DFT results

LDA run on Mg2SeTe in P3m1, (11-20) surface, 13.2 Å film (remark: doubtful: it includes the strain energy of another functional's geometry) finished: surface energy = 0.41 J/m²
r2SCAN run on Cu2O3Sr in Cmmm, Cu-site Ni (Ni_Cu), 1 out of 12 finished: spin polarisation near the Fermi level = -7.48 %
HSE06 run on CuAlTe2 in I-42d, Li substituting for Cu, 1 in 8 (remark: doubtful: it includes the strain energy of another functional's geometry) finished: substitution energy = -1.30 eV
HSE06 run on Ag3Sn in P6_3/mmc, (0001)-oriented surface, 9.5-Å-thick slab finished: calculated band gap = 0.00 eV [observed: bulk Ag3Sn (Pmmn): band gap = 0 eV (a metal, no gap)]
r2SCAN+rVV10 run on FOV in P4_12_12, neutral vacancy on the vanadium sublattice (v_V), 24-atom supercell finished: net spin moment of the cell = 11 μB, largest spin moment on one atom = 1.589 μB
PBEsol run on AlGaGeO5 in Cmc2_1 (remark: doubtful) finished: hole mass (harmonic mean over directions) = 1.924 m_e
HSE03 run on HfN4NbZr2 in P4/mmm, (110)-oriented surface, 9.0-Å-thick slab (remark: doubtful: it includes the strain energy of another functional's geometry) finished: surface energy = 1.43 J/m²
r2SCAN run on ZrReSe4, sheet finished: density of states within about 0.4 eV of the Fermi level = 0.463 states/eV per atom
LAK run on Na2S3Sb2Se in Pm finished: median energy of the optical transitions = 4.238 eV
PBEsol run on BrNaO2S in P2_1/m (remark: doubtful) finished: mean electron mass = 0.70 electron masses
optB86b-vdW run on Al2As7In5 in I-4m2, neutral vacancy on the As sublattice (V_As) (site 3 of 4), 28-atom supercell finished: calculated gap between filled and empty levels = 0.000 eV
PET-OMat-S (machine-learned potential) run on CrV in Imma finished: volume = 12.4 Å³ per atom